First-principles data

compound & symmetry & system & functional & remark & surface formation energy [J m-2] & experiment \\
\hline
cubic mercury telluride & F-43m & (110) slab, slab thickness = 11.5 Å & PET-MAD-S 1.6 (machine-learned potential) & - & 0.19 & - \\
rock-salt ScN & Fm-3m & (001) surface, 9.0 Å film & PBE & doubtful: it includes the strain energy of another functional's geometry & 1.24 & - \\
FePtNi2 & Pmmm & (110) slab, slab thickness = 4.2 Å & PBE & - & 1.70 & - \\
wurtzite gallium phosphide & - & (10-10) slab, slab thickness = 10.0 Å & PET-MAD-S 1.6+D3(BJ) (machine-learned potential) & - & 0.94 & GaP (F-43m): surface energy = 2 J/m² (single crystal, (111) face, indentation bend fracture) \\
ordered AlP0.75As0.25 & R3m & (11-20) slab, slab thickness = 9.8 Å & PBE+D3(BJ) & doubtful: it includes the strain energy of another functional's geometry & 1.08 & - \\
delta-titanium nitride & - & (110) slab, slab thickness = 7.5 Å & PW91 & doubtful: it includes the strain energy of another functional's geometry & 2.69 & - \\
WMo2 & P-3m1 & (10-10) slab, slab thickness = 11.5 Å & LDA & doubtful: it includes the strain energy of another functional's geometry & 3.62 & - \\
SrPtSi & P213 & (001) slab, slab thickness = 13.1 Å & PBEsol & doubtful: it includes the strain energy of another functional's geometry & 1.28 & - \\
rutile-type palladium(II) fluoride & P42/mnm & (001) slab, slab thickness = 5.2 Å & PBE & - & 0.58 & - \\
In2AlAsSb2 & P3m1 & (11-20) slab, slab thickness = 6.7 Å & PBE & - & 0.36 & - \\
NiAsSe & P213 & (001) slab, slab thickness = 8.8 Å & r²SCAN & doubtful: it includes the strain energy of another functional's geometry & 0.53 & - \\
ordered Sr0.5Ca0.5O & P-6m2 & (11-20) slab, slab thickness = 3.4 Å & PBEsol & - & 0.72 & - \\
MnPd2Li & Fm-3m & (110) slab, slab thickness = 6.4 Å & PBEsol & - & 1.47 & - \\
Cu2TlSe2 & I4/mmm & (101) slab, slab thickness = 7.3 Å & PBE & doubtful: it includes the strain energy of another functional's geometry & 0.34 & - \\
hafnium oxide & P42/nmc & (100) slab, slab thickness = 9.0 Å & PET-OMat-S (machine-learned potential) & - & 1.47 & - \\
L12 NiAu3 & - & (111) slab, slab thickness = 4.6 Å & EAM (force field) & - & 1.03 & - \\